We ran r²SCAN+D3(BJ)+SOC on Be12Nb in I4/mmm and found that its mean density of states in a window of roughly ±0.4 eV centred on EF is 0.178 states/eV per atom.
When Co replacing Mo (CoMo) in molybdenum aluminum carbide Mo3Al2C in P4132, #213 (1 of 12 replaced) is calculated with LDA, the mean density of states in a window of roughly ±0.4 eV centred on EF is 0.645 states/eV per atom.
We ran HISS+SOC on the strontium calcium platinum boride SrCaPt8B2 in P6/mmm, #191 and found that its mean density of states in a window of roughly ±0.4 eV centred on EF is 0.311 states/eV per atom.
When a neutral Pd vacancy in Ca3Pd2 in P4/mbm (30-atom cell) is calculated with PBEsol, the mean density of states in a window of roughly ±0.4 eV centred on EF is 0.487 states/eV per atom.
When intermetallic PtNiCu3 in C2, #5 is calculated with N12, the mean density of states in a window of roughly ±0.4 eV centred on EF is 0.841 states/eV per atom.
When a neutral Se-on-Te antisite (site 2 of 2) in Pt5S5Se3Te2 in P3m1 (45-atom cell) is calculated with rVV10, the mean density of states in a window of roughly ±0.4 eV centred on EF is 0.304 states/eV per atom.
When a neutral Sr-on-Ta antisite (site 1 of 2) in NaSr2Ta3O9 in P-3m1 (45-atom cell) is calculated with PBEsol (remark: doubtful: the average over energy may be far from the value at the Fermi level itself, and can even change the other way), the mean density of states in a window of roughly ±0.4 eV centred on EF is 0.136 states/eV per atom.
When linzhiite (FeSi2) is calculated with r²SCAN+SOC, the mean density of states in a window of roughly ±0.4 eV centred on EF is 0.386 states/eV per atom.